DFT results

Within rev-vdW-DF2, an ordered monolayer of the alcohol C12H26O (R-OH → RO* + ½ H2, R = dodecyl) on pristine (111) facet of Cu (packing density 3.64 molecules/nm², 1 per supercell) is found to have a total number of gauche linkages in the tails of 0 per cell, an average number of molecule–surface bonds of 3 per molecule and a bond length ⟨r(O_mol–Cu_surf)⟩ of 2.04 Å.
Within rev-vdW-DF2, an ordered monolayer of the sulfonic acid C18H38O3S (R-SO3H → RSO3* + H*, R = octadecyl, H* on a surface anion) on clean α-Al<sub>2</sub>O<sub>3</sub>(0001) surface (packing density 5.11 molecules/nm², 1 per supercell) is found to have a total number of gauche linkages in the tails of 0 per cell, an average number of molecule–surface bonds of 2 per molecule and a bond length ⟨r(O_mol–Al_surf)⟩ of 2.00 Å.